DFT results

a-Al2O3–TiO2–MgO (56.2 mol% Al2O3, 29.7 mol% TiO2, 14.1 mol% MgO) by r²SCAN+rVV10 (remark: a learned potential made the glass; this method failed its lab check; its conductivities tend to be low) => Allen–Feldman thermal conductivity κAF at T = 100 K 0.553 W/(m K), Allen–Feldman thermal conductivity κAF at T = 150 K 0.870 W/(m K), Allen–Feldman thermal conductivity κAF at T = 200 K 1.11 W/(m K), Allen–Feldman thermal conductivity κAF at T = 250 K 1.29 W/(m K), Allen–Feldman thermal conductivity κAF at T = 400 K 1.58 W/(m K), Allen–Feldman thermal conductivity κAF at T = 500 K 1.68 W/(m K)